DFT results

According to mBJ, Ga4SnSb2Se (space group I-42m, No. 121) has a hole effective mass (harmonic mean over directions) of 0.122 m_e.